{"formula": "C2MoSiTi2", "sg": "P6_3mc", "case": "neutral Si-on-C antisite defect (Si_C) (next to 3 Mo and 3 Ti), 48 atoms per supercell", "xc": "r2SCAN+D3(BJ)", "N(E) within ~0.4 eV of EF [states/eV per atom]": 0.305}
{"formula": "BPtV", "sg": "Cmcm", "case": "(100) surface plane, 9.3 Å thick", "xc": "DFT (PBEsol)", "surface energy σ [J/m^2]": 3.13}
{"formula": "ordered CuInTe1.5S0.5", "sg": "C2", "xc": "hybrid DFT (HSE06)", "volume per atom [Å3/atom]": 28.0}
{"formula": "Y2Pt2Sn", "sg": "P4/mbm", "case": "(100) surface, 11.4 Å film", "xc": "r2SCAN+SOC", "remark": "doubtful", "N(E) within ~0.2 eV of EF [states/eV per atom]": 0.455}
{"formula": "AgAlSe2", "sg": "P3m1", "case": "(11-20) surface plane, 3.7 Å thick", "xc": "SevenNet-0 (machine-learned potential)", "surface energy σ [J/m^2]": -0.06}
{"formula": "In3Pd2PtY3", "sg": "P-62m", "case": "(10-10) surface plane, 19.7 Å thick", "xc": "DFT (r2SCAN)", "mean distance to the closest neighbouring atom [angstrom]": 2.848, "geometric slab thickness excluding atomic radii [angstrom]": 18.11, "shortest nearest-neighbor distance [angstrom]": 2.774}
{"formula": "ZrIrP", "sg": "Pnma", "case": "(100) surface, 9.7 Å film", "xc": "PET-OMat-S (machine-learned potential)", "surface energy σ [J/m^2]": 2.24}
{"formula": "ordered Mn2FeGe0.5Si0.5", "sg": "P-4m2", "case": "neutral Si-on-Mn antisite defect (Si_Mn) (site 3 of 3), 32 atoms per supercell", "xc": "DFT (r2SCAN)", "average outward relaxation of the first-neighbor shell around the defect [angstrom]": -0.015, "maximum host-atom displacement Δr_max [angstrom]": 0.272}